Simulation summary

* Mo2WAl [P4/mmm]: OFR2 DOS near E_F (about ±0.4 eV) 0.902 states/eV per atom